crystal	symmetry	system	method	remark	result
tetragonal rutile SnO₂	-	substitutional vanadium impurity at the tin site	r2SCAN with HSE06 band edges	this method missed its lab check	highest stable charge 1 e; lowest stable charge 0.00 e
rutile MgF₂	-	substitutional indium impurity at the magnesium site	DD-RSH-CAM	a further charge may be stable; this method missed its lab check	highest stable charge 1 e; lowest stable charge -1 e
β-Ga₂O₃	No. 12	zinc interstitial	r2SCAN with HSE06 band edges	a further charge may be stable; a lower state may be missing	highest stable charge 2 e; lowest stable charge 0.00 e
macedonite (PbTiO₃)	-	substitutional chromium impurity at the titanium site	HSE06	a further charge may be stable; this method missed its lab check	highest stable charge 1 e; lowest stable charge -1 e
cubic SrTiO3	Pm-3m	Zn on Ti's site	r2SCAN with HSE06 band edges	a further charge may be stable	highest stable charge 0.00 e; lowest stable charge -2 e
zinc-blende SiC	-	substitutional manganese impurity at the silicon site	r2SCAN with HSE06 band edges	this method missed its lab check	highest stable charge 1 e; lowest stable charge -1 e
InP	-	titanium interstitial	HSE06	a lower state may be missing; a charge may not be stable; a further charge may be stable; this method missed its lab check	highest stable charge 4 e
In3AlAs4	P-43m	interstitial Ni, an ordered alloy	HSE06	a lower state may be missing; this method missed its lab check	highest stable charge 1 e; lowest stable charge 0.00 e
2H-WSe2	P63/mmc	B on Se's site	r2SCAN+rVV10 with HSE06 band edges	-	highest stable charge 0.00 e; lowest stable charge -1 e
Ta3N5	Cmcm	interstitial Cl	HSE06	a lower state may be missing; this method missed its lab check	highest stable charge 1 e; lowest stable charge -1 e
YAl₃N₄	No. 8	substitutional tin impurity at the aluminum site, alloy with ordered site occupancy, 2a crystallographic site with 4 adjacent nitrogen atoms, 1.96 Å away on average	HSE06	this method missed its lab check	highest stable charge 1 e; lowest stable charge -1 e
Si2CN4	Aea2	interstitial H	HSE06	a lower state may be missing	highest stable charge 1 e; lowest stable charge -1 e
alpha-Al2O3	R-3c	B on O's site	DD-RSH-CAM	-	highest stable charge 5 e; lowest stable charge -3 e
normal spinel MgAl₂O₄	-	substitutional lithium impurity at the magnesium site	r2SCAN with HSE06 band edges	a further charge may be stable; this method missed its lab check	highest stable charge 0.00 e; lowest stable charge -1 e
GeSi₃	No. 115	substitutional gold impurity at the silicon site, chemically ordered alloy, 2g lattice site, coordination shell of 2 Si and 2 Ge with mean radius 2.38 Å	r2SCAN with HSE06 band edges	this method missed its lab check	highest stable charge 1 e; lowest stable charge -1 e
alpha-TeO₂	-	substitutional molybdenum impurity at the tellurium site	DD-RSH-CAM	a further charge may be stable	highest stable charge 2 e; lowest stable charge -2 e